With r²SCAN shifted to the HSE06 gap, we obtain for Sr3Ir2H12 (P-3m1) a static refractive index n(0) of 1.99, an electronic contribution to the dielectric constant of 3.95, a real refractive index (589 nm) of 2.04, a Δn(λ → ∞) of 0.004, a double refraction for 589 nm light of 0.006 and a ν_d of 29.

With r²SCAN shifted to the HSE06 gap, we obtain for MgIn2N2 (R-3m) a theoretical absorption onset relative to the band gap of 0.12 eV, a photon energy at which the direct absorption coefficient reaches 10 μm⁻¹ of 2.40 eV, an α at 589 nm (direct transitions only) of 8.4 per μm and a maximum theoretical PV efficiency for a 0.5-micrometer-thick absorber (direct absorption only) of 28.6 %.

Calculations on CdRhPuO6 (P-31c) with r²SCAN+U yield a theoretical E_g (direct) of 0.85 eV and a theoretical band gap with SOC of 0.64 eV.

With HSE06 hybrid DFT, we obtain for Tl4CrBr7 (C2/m) a theoretical energy gap of 0.15 eV.